DFT results

compound & symmetry & system & method & remark & result \\
\hline
quartz (silicon dioxide) & No. 154 & defect pair of a C atom occupying a Si lattice site and an interstitial F atom (C_Si–F_i), N↑ − N↓ equivalent to 1 μB at q = -2 and 0 μB at q = -3 & DD-r2SCAN & it has rearranged away from the named sites; a lower electronic state was found; the pair isn't bound at some charges; an unsure charge correction; one vibration describes it poorly; such values missed their lab check & Huang Rhys factor (charge -2, from the geometry of charge -3) 96; effective phonon energy (charge -2, along the -2/-3 configuration coordinate) 40 meV; Huang Rhys factor (charge -3, from the geometry of charge -2) 78; effective phonon energy (charge -3, along the -2/-3 configuration coordinate) 43 meV \\
α-Al2O3 & R-3c & Zn on Al's site next to interstitial H, net spin 0 μB at charge 0 and 1 μB at charge -1, in a metastable form at charge 0 & r2SCAN meta-GGA & one charge is never the lowest (negative U); one vibration describes it poorly; from an extrapolated curve; such values missed their lab check & Huang Rhys factor (charge -1, from the geometry of charge 0) 62 \\